First-principles data

Fe2NiAs [I-4] by GGA-PBEsol -> volume 11.7 Å³/atom
Zn2NiSr2P3 [P63/mmc, #194], barium dopant on a strontium site (Ba_Sr), 1 in 12 by LDA (remark: doubtful) -> net spin moment of the cell 0.005 μB
TaHf2Ca3N6 [C2/m, #12], (100) surface, 20.8 Å film by r²SCAN -> surface energy 1.16 J/m2
alpha-Ga2O3 [R-3c, #167], gold dopant on a gallium site (Au_Ga), 6.25% Au by r²SCAN+D3(BJ)-ATM (remark: doubtful) -> theoretical widest gap near the Fermi level 1.262 eV [experimental value: undoped Ga2O3 (α, corundum, R-3c): band gap = 5.1 eV]